Computed values

Formula & Space group & Method & Cell volume per atom [Å³ per atom] \\
\hline
monoclinic BCl5GeH3NSi & P2_1/m, monoclinic & rVV10 & 19.5 \\